CoCsH6Zn (space group P312) by PBEsol (remark: without LO-TO splitting) -> ω_max(Γ) 1888 cm^-1